DFT results

With transition-state theory on r2SCAN+rVV10, we obtain for the reaction Si-O + NH3 → Si-NH2 + H-O of one molecule with one Si-O bond in amorphous SiO2 (densified) (one bond chosen as representative, 1.61 Å long, coordination 4 O at the attacked Si and 2 Si at the leaving O, angle at that O 148°) (remark: not checked against measurements; the glass is a bond-switching model; may be several orders of magnitude too high; a higher saddle may lie on the way; no tunnelling or back reaction) a log10 of the reaction rate constant k in s⁻¹ at 25 °C, starting from the molecular precursor state beside the bond of -30.4 and a log10 of the reaction rate per bond in s⁻¹ at 25 °C, in equilibrium with the gas at 1 bar of -35.0.

Calculations on inward migration of atomic phosphorus at the (111) surface of molybdenum (1.9 P atoms/nm², from the most stable surface site to the most stable site 2.15–4.3 Å below the surface) with RPBE + harmonic transition-state theory on rescaled rev-vdW-DF2 geometries and vibrations (remark: not checked against measurements; run without spin, though it may be magnetic; the saddle leads to a state with a displaced host atom) yield a log10 of the rate coefficient in 1/s at 200 °C of -47.5, a log10 of the rate coefficient in 1/s at 300 °C of -37.2 and a log10 of the rate coefficient in 1/s at 400 °C of -29.9.

With RPBE + harmonic transition-state theory on rescaled rev-vdW-DF2 geometries and vibrations, we obtain for S ingress at the Al-terminated (110) face of Al3Ti (1.4 S atoms/nm², from the most stable surface site to the most stable site 2.15–5 Å below the surface) (remark: not checked against measurements; the saddle leads to a state with a displaced host atom) a log10 of the rate coefficient in 1/s at 200 °C of -38.7, a log10 of the rate coefficient in 1/s at 300 °C of -29.8 and a log10 of the rate coefficient in 1/s at 400 °C of -23.5.

With transition-state theory on r2SCAN+rVV10, we obtain for the reaction Si-N + HCl → Si-Cl + H-N of one molecule with one Si-N bond in Si52N56H16 supercell representing Si-rich amorphous SiN:H with 13 at% H (single representative site, d(Si–N) = 1.75 Å, attacked Si coordination: 1 H + 3 N, leaving N coordination: 3 Si, ∠Si–N–Si = 108° and 133° to the breaking bond) (remark: not checked against measurements; the glass is a bond-switching model; may be several orders of magnitude too high; the highest of 2 saddles; no tunnelling or back reaction) a log10 of the reaction rate constant k in s⁻¹ at 25 °C, starting from the molecular precursor state beside the bond of 2.6 and a log10 of the reaction rate per bond in s⁻¹ at 25 °C, in equilibrium with the gas at 1 bar of -25.8.

Calculations on diffusion of P toward the bulk at the Al/Ir-terminated IrAl(110) surface (2.0 P atoms/nm², from the most stable surface site to the most stable site 2.15–4.3 Å below the surface) with RPBE + harmonic transition-state theory on rescaled rev-vdW-DF2 geometries and vibrations (remark: not checked against measurements; a whole plane shifted sideways, so it may depend on the slab's size; a lower route may have been missed; rough, as the saddle is mainly a motion of other atoms; the saddle leads to a state with a displaced host atom) yield a log10 of the rate coefficient in 1/s at 200 °C of -50.9, a log10 of the rate coefficient in 1/s at 300 °C of -39.8 and a log10 of the rate coefficient in 1/s at 400 °C of -32.0.

With transition-state theory on r2SCAN+rVV10, we obtain for the reaction Hf-O + H2 → Hf-H + H-O of one molecule with one Hf-O bond in HfAl2O5 with an amorphous structure (for a single typical 2.11 Å bond, target Hf 8-fold coordinated by O, leaving O attached to 2 Al and 1 Hf at 106° and 113° to the bond) (remark: not checked against measurements; a learned potential made the glass; other bonds change too; may be several orders of magnitude too high; the search is unsure in glasses with a metal; the attacked bond doesn't fully break; no tunnelling or back reaction) a log10 of the reaction rate constant k in s⁻¹ at 25 °C, starting from the molecular precursor state beside the bond of -2.9 and a log10 of the reaction rate per bond in s⁻¹ at 25 °C, in equilibrium with the gas at 1 bar of -36.4.

Calculations on the reaction Ta-N + H2 → Ta-H + H-N of one molecule with one Ta-N bond in Ta3N5 with an amorphous structure (for a single typical 2.01 Å bond, target Ta 6-fold coordinated by N, leaving N 4-fold by Ta at 87°, 94° and 152° to the bond) with transition-state theory on r2SCAN+rVV10 (remark: not checked against measurements; a learned potential made the glass; may be several orders of magnitude too high; the search is unsure in glasses with a metal; the attacked bond doesn't fully break; no tunnelling or back reaction) yield a log10 of the reaction rate constant k in s⁻¹ at 25 °C, starting from the molecular precursor state beside the bond of -14.4 and a log10 of the reaction rate per bond in s⁻¹ at 25 °C, in equilibrium with the gas at 1 bar of -26.9.

With r2SCAN+rVV10 + harmonic transition-state theory on rescaled rev-vdW-DF2 geometries and vibrations, we obtain for outward migration of atomic fluorine at the silicon-terminated (10-12) surface of TaSi2 (5 F* per cell, areal density 4.9 nm⁻², weakest-binding F emerging from its minimum-energy site ≤ 2.15 Å deep to its minimum-energy surface site, other F* staying adsorbed) (remark: not checked against measurements; a host atom moved far off its site) a log10 of the rate coefficient in 1/s at 200 °C of 9.2, a log10 of the rate coefficient in 1/s at 300 °C of 9.8 and a log10 of the rate coefficient in 1/s at 400 °C of 10.3.

Calculations on N out-diffusion at the Si/Ti-terminated C54-TiSi2(131) surface (a < b < c, areal density 1.4 N nm⁻², outward hop from the lowest-energy site no deeper than 2.15 Å to the lowest-energy on-surface site) with r2SCAN+rVV10 + harmonic transition-state theory on rescaled rev-vdW-DF2 geometries and vibrations (remark: not checked against measurements; almost no barrier, so only a formal rate) yield a log10 of the rate coefficient in 1/s at 200 °C of 13.0, a log10 of the rate coefficient in 1/s at 300 °C of 13.0 and a log10 of the rate coefficient in 1/s at 400 °C of 13.0.

Calculations on inward diffusion of N at the stepped Rh(211) surface (the most weakly bound atom of an adsorbed layer of 9.9 N atoms/nm² (7 per cell), with the others left on the surface, from its most stable site on the surface to that up to 2.15 Å deep) with RPBE + harmonic transition-state theory on rescaled rev-vdW-DF2 geometries and vibrations (remark: not checked against measurements; metastable, as a structure with two adatoms bonded lies lower; a whole plane shifted sideways, so it may depend on the slab's size) yield a log10 of the rate coefficient in 1/s at 200 °C of 4.2, a log10 of the rate coefficient in 1/s at 300 °C of 5.8 and a log10 of the rate coefficient in 1/s at 400 °C of 6.9.

With BEEF-vdW + harmonic transition-state theory on rescaled rev-vdW-DF2 geometries and vibrations, we obtain for F ingress at the Si-terminated (011) face of PtSi (with b < a < c, the weakest-bound member of an adsorbed layer of F at 5.1 atoms/nm² (4 per cell), the others staying on the surface, from the most stable surface site into the most stable site in the first 2.37 Å beneath the surface) (remark: not checked against measurements; the saddle leads to a state with a displaced host atom) a log10 of the rate coefficient in 1/s at 200 °C of -35.7, a log10 of the rate coefficient in 1/s at 300 °C of -27.4 and a log10 of the rate coefficient in 1/s at 400 °C of -21.5.

With transition-state theory on r2SCAN+rVV10, we obtain for the reaction Al-O + H2 → Al-H + H-O of one molecule with one Al-O bond in amorphous LaAlO3 (at one 1.76 Å bond picked as typical, with the attacked Al bonded to 4 O, and the leaving O to 2 Al and 1 La at angles of 113° and 125° to the bond) (remark: not checked against measurements; a learned potential made the glass; other bonds change too; the search is unsure in glasses with a metal; includes the molecule's move from another atom, where it may react more easily; the attacked bond doesn't fully break; no tunnelling or back reaction) a log10 of the reaction rate constant k in s⁻¹ at 400 °C, starting from the molecular precursor state beside the bond of 4.1 and a log10 of the reaction rate constant k in s⁻¹ at 900 °C, starting from the molecular precursor state beside the bond of 7.9.